With r2SCAN+rVV10, we obtain for Te₄Zr [No. 124] a bulk modulus of 31 GPa.

Calculations on A15 AlNb₃ [No. 223] with DFT (r2SCAN) yield a width of the hyperbolic range of photon energy of 0.00 eV, a chroma C* of 5, a lightness L* of 81, a redness a* of 1, a yellowness b* of 4 and a least plasma energy over polarisations of 4.37 eV.